When Hg3SiTe2F6 in P-3m1, No. 164 is calculated with r2SCAN+D4, the density is 7.09 g/cm³.